crystal, symmetry, functional, result
MoPt2Au, P4/mmm, r2SCAN meta-GGA, states at the Fermi level per eV per atom of its element (Mo 4d) 1.04; states at the Fermi level per eV per atom of its element (Pt 5d) 0.50; states at the Fermi level per eV per atom of its element (Au 5d) 0.20
CaLa5Au6, Immm, r2SCAN meta-GGA, states at the Fermi level per eV per atom of its element (Ca 3d) 0.43; states at the Fermi level per eV per atom of its element (La 5d) 0.98; states at the Fermi level per eV per atom of its element (La 4f) 0.14; states at the Fermi level per eV per atom of its element (Au 5d) 0.097